DFT results

wurtzite Al0.67Sc0.33N(0001) capacitor with Ru(0001) electrodes under short-circuit boundary conditions, 8 cation planes thick, ordered alloy with zigzag chains of the rarer cation, hcp Ru strained to fit the film, abrupt single-domain model, with 1 N added for each outermost cation at its top interface, polarized toward the top interface by LDA on r²SCAN+rVV10 geometries (remark: not checked against measurements) -> out-of-plane electric field in the film (negative if it opposes the polarization) 2.4 MV/cm
gas-phase reaction MoCp2 + SiH(OSiH3)3 → MoH(Si(OSiH3)3)Cp2, second reactant: a molecular model of a hydride; surface modeled: silica by PBE0-D3(BJ)//ωB97X-D3(BJ) (remark: not checked against measurements) -> reaction enthalpy at 298 K -167.0 kJ/mol
a free-standing (111) film of 5 cation layers cut from polar orthorhombic (Pca21) HfO2, polar axis c, with 1 × (O replaced by N on the positive face and O replaced by F on the negative face) per 45 Å² cell by r²SCAN+rVV10 (remark: not checked against measurements) -> energy change from the bare film (per pair of charges put on the faces, taking up HF and NH3 and giving off H2O, negative if favorable) -0.057 eV, vacuum level at the polarization's positive face minus that at its negative face -0.30 eV, change in ionisation energy from the bare film (from the bulk band edge, mean of both faces) -0.29 eV
trigonal V2N in No. 162, Ca-for-vanadium substitution (Ca_V), Δμ_i ≤ 0 and vacancy E_f ≥ 0 as the only bounds on the rich limits, no limits from other compounds by PBEsol on r²SCAN geometries (remark: not checked against measurements) -> solution energy (V-rich, Ca from bulk Ca) 3.12 eV, solution energy (N-rich, Ca from bulk Ca) 1.44 eV
Al(iPr-amd)(C2H5) on the Al-terminated NiAl(100) surface, iPr-amd: N,N'-diisopropylacetamidinate by optB88-vdW//rev-vdW-DF2 (remark: the same calculation in rev-vdW-DF2 missed its lab check) -> formation energy (against Al(s), CH4(g), NH3(g) and H2(g)) 4.15 eV
gas-phase ligand-exchange reaction IrCl(CO)3 + SiH(CH3)3 → IrH(CO)3 + SiCl(CH3)3 by transition-state theory with Eckart tunneling on ωB97M-V//ωB97X-D3(BJ) (remark: not checked against measurements) -> log10 of the reaction probability per collision (100 °C, high-pressure limit) -10.3, log10 of the reaction probability per collision (200 °C, high-pressure limit) -9.5, log10 of the reaction probability per collision (300 °C, high-pressure limit) -8.9, log10 of the reaction probability per collision (400 °C, high-pressure limit) -8.5
initially bare WO3(001) (monoclinic phase), 0.9 O/nm² exchanged, 2 Br in for every O out, 1.08 nm² supercell by r²SCAN+rVV10 (remark: from a provisional projection) -> mean ICOHP of the intact back bonds to O before the modification (surface W bonded to 1 Br of the added atoms) -6.62 eV, mean ICOHP of the intact back bonds to O after the modification (surface W bonded to 1 Br of the added atoms) -6.85 eV
TaSi2 in P6222, P trapped at a vacancy of Si, P next to 5 Ta and 7 Si, including the vacancy's formation, P taken from P2 gas, removed Si referred to the pure element by PBEsol on rescaled r²SCAN geometries (remark: not checked against measurements) -> solution energy (without zero-point energy) -1.10 eV, solution energy (with zero-point energy from r2SCAN) -1.07 eV
elementary step SiHOC(CF3)(CHC(CF3)(O))* → SiOC(CF3)(CHC(CF3)(O))* + H* over the Ir(100) slab by optB88-vdW//rev-vdW-DF2 (remark: not checked against measurements) -> reaction energy (each species adsorbed separately) -0.14 eV
LaAlO3 (amorphous), reaction La-O + HCl → La-Cl + H-O of one molecule with one La-O bond, one typical site with d(La–O) = 2.43 Å, CN(attacked La) = 8 O, CN(leaving O) = 4 La, ∠La–O–La = 103°, 105° and 110° to this bond by r²SCAN on r²SCAN+rVV10 geometries (remark: the same calculation in r2SCAN+rVV10 missed its lab check on reaction energies; a learned potential made the glass; other bonds change too; the search is unsure in glasses with a metal; the molecule falls apart with no barrier; the attacked bond doesn't fully break; includes a lasting rearrangement of the glass) -> reaction energy (from the free gas and the empty glass, negative if favourable) 0.03 eV
sapphire (Al2O3), As-for-Al substitution (As_Al), total magnetic moment 0 μB for q = 0 and 1 μB for q = -1 by r2SCAN (remark: such values missed their lab check) -> emission width at 0 K (hole capture at charge -1) 0.61 eV
non-crystalline In–Ga–Zn oxide with [In]:[Ga]:[Zn] = 2:1:2, O atom (bonded to 1 In, 1 Ga and 2 Zn; 3.32 Å from the defect) at an O vacancy holding one H (charge -1; as H on metal; the missing O was bonded to 2 In and 2 Zn; nearest metals In at 2.0 Å, Zn at 2.0 Å, In at 2.1 Å, Zn at 2.3 Å and Ga at 3.4 Å) by LAK on r²SCAN geometries (remark: such values missed their lab check; a learned potential made the glass; it may ionize in a larger cell; metals trap two of the electrons, and in HSE06 such forms are almost never as stable as charge +1) -> quadrupole coupling C_Q of ¹⁷O 2.33 MHz
tetragonal ordered Mg0.5Zn0.5Se in No. 115, Pb-for-Zn substitution (Pb_Zn), chemically ordered alloy by r²SCAN+rVV10 -> unpaired electrons (charge +2) 0.0, unpaired electrons (charge +1) 1, unpaired electrons (charge 0) 0.0, local moment on the Pb atom (charge +1, in its PAW sphere) 0.11 μB
(100) surface of Si0.5Ge0.5 with each dimer capped by OH at silicon and H at germanium, the groups alternating sides along the row, C atom (in CO; bonded to O, and to Si and Ge of the surface) of reacted CO (inserted into a surface Ge-Si bond), areal coverage of 0.82 per square nanometer by r²SCAN ΔSCF on r²SCAN+rVV10 geometries (remark: not checked against measurements; one random arrangement of the alloy; other products may be lower; less sure, as electrons probably drifted into a level that the hole pulls down) -> core-level C 1s binding-energy shift (relative to C bonded to O in gaseous CO) -6.53 eV, final-state (screening) part of the C 1s shift (relative to C bonded to O in gaseous CO) -5.84 eV
formation of AlI2* and I* from AlI3* on the Al/Co-terminated CoAl(110) slab with CO preadsorbed at a surface density of 6.6 nm⁻², supercell area of 0.91 nm² by harmonic transition-state theory on RPBE//rev-vdW-DF2 (remark: the saddle has no imaginary mode on a rigid slab; the layer rearranges into a higher form than its reference, and a lower one may exist; may be too fast, as any rise to the separated fragments isn't counted; the reactant is unbound in this method, so this means little) -> log10 of the forward rate constant in s⁻¹ (200 °C) -0.8, log10 of the forward rate constant in s⁻¹ (300 °C) 1.4, log10 of the forward rate constant in s⁻¹ (400 °C) 3.0
(101) surface of α-cristobalite SiO2 with 4.9 Q³ silanols/nm², band of the torsion of OH bonded to Si (mixed with the antisymmetric Si-O stretch of O bonded to two Si; one mode per cell) at the reacting site after the step O-H* + SiMe3(NC4H8) → O-SiMe2(NC4H8)* + CH4, 1.6 nm² surface cell by r²SCAN+rVV10 (remark: the product may have lower forms) -> share of the named motion in the band 32 %
phosphorus adatom on palladium (111) by PBEsol -> distance to the nearest Pd atom (at the easiest hop's saddle) 2.16 Å, height above the clean surface's outermost atom (at the easiest hop's saddle) 1.42 Å, Bader charge (at the easiest hop's saddle) 0.33 e, magnitude of its Hirshfeld spin moment (at the easiest hop's saddle) 0.00 μB
heavily Zr-doped In2O3 (Ia-3) with 1.56% substitution on the In sublattice (4.8×10²⁰ cm⁻³), ordered neutral dopants, site CN = 6 (O neighbors), undoped-host lattice (r2SCAN), site sym. 2, w/o SOC by r2SCAN (remark: the same calculation in HSE06 missed its lab check; another form is close in energy, and other methods may prefer it) -> rise of the absorption edge (undoped host with as many electrons in rigid bands) 0.854 eV, optical effective mass (undoped host with as many electrons in rigid bands) 0.329 m_e, unscreened plasma energy (undoped host with as many electrons in rigid bands) 1.41 eV
wurtzite AlN in P63mc, Y on Al's site next to Zn on Al's site, charge 0, spin 1/2, about Cs symmetry, nucleus: N with 3 Al at 1.85 to 1.87 Å and 1 Zn at 1.97 Å, 3.08 Å from the atom with the most spin, mean of 2 alike by HSE06 -> net p spin on the atom (in its PAW sphere) 0.049 electrons
ZB GaAs, native As interstitial (As_i), overall spin moment 0 μB when the defect charge is +1, 1 μB when it is 0, metastable arrangement when it is +1 by HISS (remark: other motions may carry the capture; such barriers missed their lab check, and real ones can be far lower) -> Marcus capture barrier (electron capture at charge +1) 1.15 eV
amorphous InGaZnO4 with a surface OH density of 6.9 nm⁻², band of the bend of OH bonded to Ga and In (the 2nd highest in wavenumber of 4 such; one mode per cell) at the reacting site before the step O-SiH2(NEt2)* + H2O → O-SiH2(OH)* + HNEt2 (earlier: SiH2(NEt2)2 binds at O-H and loses NEt2 as HNEt2), 1.2 nm² surface cell by r²SCAN+rVV10 (remark: one small patch, and a learned potential made the glass) -> share of the named motion in the band 79 %
ScAl in Pm-3m, antisite disorder, long-range order parameter 0.75, where 1 is ordered and 0 random, begun with parallel moments by PBEsol (remark: relaxed without spin) -> mean size of an atom's magnetic moment 0.00 μB, largest size of an atom's magnetic moment 0.05 μB
C in Fd-3m, Nb on C's site, charge -1, spin 1, about Td symmetry, nucleus: Nb with 12 C at 1.90 to 2.59 Å, part of the defect and with the most spin by r²SCAN on HSE06 geometries (remark: transition-metal guests' couplings missed their lab check; the orbital term is left out, and may be large; in a test radical the isotropic part was over 25% off the all-electron value) -> axial ⁹³Nb hyperfine coupling b (A∥ = a + 2b) 0.00 MHz
a-In-Zn-O (cation ratio In:Zn = 5:1), O atom (bonded to 4 In; 3.04 Å from the defect) at an O vacancy (charge +2; the missing O was bonded to 3 In; nearest metals In at 1.9 Å, In at 2.1 Å, In at 3.0 Å, In at 3.6 Å and In at 3.7 Å) by HSE06 on r²SCAN geometries (remark: such values missed their lab check; a learned potential made the glass; includes a lasting rearrangement of the glass; the sign means little, as η is near 1) -> quadrupole coupling C_Q of ¹⁷O -3.29 MHz